{"compound": "Sc2Zr2O7", "space_group": "C2/m", "system": "(111) surface, ending in O over O and Sc, from the bulk band edges", "method": "DFT (r2SCAN)", "ionization potential [eV]": 6.73}
{"compound": "KBiP2S6", "space_group": "P21, no. 4", "system": "(100) slab, outermost layer S, subsurface S, from the bulk band edges", "method": "DFT (r2SCAN)", "ionization potential [eV]": 6.15}
{"compound": "rutile cobalt fluoride", "system": "(101) slab, outermost layer F, subsurface Co, from the bulk band edges", "method": "r2SCAN+U", "ionization potential [eV]": 7.20}
{"compound": "K2TeOF4", "space_group": "Cmcm", "system": "(001) surface, ending in 2 F over K2TeO, from the bulk band edges", "method": "DFT (r2SCAN)", "ionization potential [eV]": 7.21}
{"compound": "Ba2InRuO6", "space_group": "P-3m1, no. 164", "system": "(0001) slab, outermost layer half a plane of In, subsurface 3 O, from the bulk band edges", "method": "hybrid DFT (HSE06)", "ionization potential [eV]": 5.47}
{"compound": "Ba6Si2O", "space_group": "P21/c, no. 14", "system": "(001) slab, outermost layer O, subsurface 2 Ba, from the bulk band edges", "method": "DFT (r2SCAN)", "ionization potential [eV]": 2.01}
{"compound": "Cu2ZnSiTeS3", "space_group": "Cm, no. 8", "system": "(010) slab, outermost layer S, subsurface Cu, from the bulk band edges", "method": "DFT (r2SCAN)", "ionization potential [eV]": 5.36}
{"compound": "KBiO2", "space_group": "C2/c, no. 15", "system": "(010) slab, outermost layer K, subsurface Bi, from the bulk band edges", "method": "DFT (r2SCAN)", "ionization potential [eV]": 3.94}
{"compound": "Ba2PdO3", "space_group": "Immm, no. 71", "system": "(110) slab, outermost layer O, subsurface Ba2PdO2, from the bulk band edges", "method": "hybrid DFT (HSE06)", "ionization potential [eV]": 5.39}
{"compound": "PbSn3Te4", "space_group": "Cmmm, no. 65", "system": "(010) slab, outermost layer Sn2Te2, subsurface PbSnTe2, from the bulk band edges", "method": "hybrid DFT (HSE06)", "ionization potential [eV]": 4.04}
{"compound": "ordered AgIn0.5Ga0.5Se2", "space_group": "I-4, no. 82", "system": "(102) slab, outermost layer Se, subsurface Ag2InGaSe2, from the bulk band edges", "method": "r2SCAN+rVV10", "ionization potential [eV]": 5.68}
{"compound": "FeSnF4", "space_group": "P-1", "system": "(101) surface, ending in F over Fe, from the bulk band edges", "method": "r2SCAN+U", "ionization potential [eV]": 5.35}